First-principles data

grain-boundary diffusion of F along the (10-11)[1-210] symmetric tilt boundary of hcp Ru by r2SCAN (remark: this method missed its lab check) -> migration barrier of the pair of substitutional F and a vacancy on Ru sites (along [1-210]) 2.50 eV, migration barrier of the pair of substitutional F and a vacancy on Ru sites (along [10-1-2]) 3.08 eV, migration barrier of the interstitial F (along [1-210]) 0.53 eV, migration barrier of the interstitial F (along [10-1-2]) 1.80 eV